First-principles data

Calculations on Fe on Ga's site next to Ge on Ga's site in wurtzite GaN (P63mc) (charge +1, spin 5/2, about Cs symmetry, nucleus: N with 3 Ga at 1.94 to 1.95 Å and 1 Fe at 1.95 Å, 1.95 Å from the atom with the most spin, mean of 2 alike) with HSE06 hybrid DFT yield an isotropic ¹⁴N hyperfine coupling a of 4.83 MHz, an axial ¹⁴N hyperfine coupling b (A∥ = a + 2b) of 1.02 MHz, a quadrupole coupling eQVzz/h of ¹⁴N of -0.77 MHz, a field-gradient asymmetry η of 0.17, a net spin on the atom (in its Voronoi cell) of 0.173 electrons and a net s spin on the atom (in its PAW sphere) of 0.009 electrons. With PBEsol on HSE06 geometries, we obtain for substitutional C on the N site neighboring substitutional Ge on the Al site (CN–GeAl) in wurtzite aluminum nitride (charge +1, spin 1/2, about Cs symmetry, nucleus: N with 4 Al at 1.88 to 1.93 Å, 3.09 Å from the atom with the most spin) an isotropic ¹⁴N hyperfine coupling a of 4.26 MHz, an axial ¹⁴N hyperfine coupling b (A∥ = a + 2b) of 3.55 MHz, a quadrupole coupling eQVzz/h of ¹⁴N of 0.51 MHz and a net spin on the atom (in its Voronoi cell) of 0.068 electrons. With DD-PBE0 on HSE06 geometries, we obtain for substitutional Fe on the B site (FeB) in cubic boron nitride (charge 0, spin 5/2, about Td symmetry, nucleus: N with 3 B at 1.53 Å and 1 Fe at 1.81 Å, 1.81 Å from the atom with the most spin, mean of 4 alike) an isotropic ¹⁴N hyperfine coupling a of 2.03 MHz, an axial ¹⁴N hyperfine coupling b (A∥ = a + 2b) of 1.77 MHz, a quadrupole coupling eQVzz/h of ¹⁴N of -1.67 MHz and a net spin on the atom (in its Voronoi cell) of 0.178 electrons. With HSE06 hybrid DFT, we obtain for substitutional C on the N site neighboring antisite Si on the N sublattice (CN–SiN) in β-silicon nitride (charge -1, spin 1/2, on the N site with 3 Si at a mean 1.73 Å and the N site with 3 Si at a mean 1.73 Å, about C1 symmetry, nucleus: N with 3 Si at 1.71 to 1.75 Å, 1.75 Å from the atom with the most spin) (remark: this charge is never the stable one) an isotropic ¹⁴N hyperfine coupling a of 44.7 MHz, an axial ¹⁴N hyperfine coupling b (A∥ = a + 2b) of 2.03 MHz, a quadrupole coupling eQVzz/h of ¹⁴N of -2.03 MHz, a field-gradient asymmetry η of 0.28, a net spin on the atom (in its Voronoi cell) of 0.055 electrons and a net s spin on the atom (in its PAW sphere) of 0.014 electrons. Calculations on Li on Mg's site next to N on O's site in MgO (Fm-3m) (charge -1, spin 1/2, about C4v symmetry, nucleus: N with 5 Mg at 2.10 to 2.14 Å and 1 Li at 2.23 Å, part of the defect and with the most spin) with PBEsol on HSE06 geometries yield an isotropic ¹⁴N hyperfine coupling a of 14.2 MHz, an axial ¹⁴N hyperfine coupling b (A∥ = a + 2b) of 32.8 MHz, a quadrupole coupling eQVzz/h of ¹⁴N of 6.37 MHz and a net spin on the atom (in its Voronoi cell) of 0.730 electrons.